Simulation summary

At the HSEsol level, SiTeY$_{2}$ [P4/mmm] shows a lowest optical phonon frequency at Γ (imaginary shown as negative) of 69.64 1/cm.

According to PBEsol, Ba$_{2}$CuFO$_{2}$ [R-3m] (+2% biaxial strain in the (0001) plane) has a lowest optical phonon frequency at Γ (imaginary shown as negative) of 48.62 1/cm, an average high-frequency dielectric constant of 3.744, a mean long-wavelength refractive index of 1.935 and an optical anisotropy Δn (n$_{e}$ − n$_{o}$) of -0.124.

According to HSE06, rutile germanium oxide has a lowest optical phonon frequency at Γ (imaginary shown as negative) of 173.0 1/cm.

At the PBEsol level, Na2LaBiTeS3 [Pm] (+0.5% uniaxial strain along [001]) shows a lowest optical phonon frequency at Γ (imaginary shown as negative) of 48.97 1/cm, an average high-frequency dielectric constant of 7.641 and a mean long-wavelength refractive index of 2.764.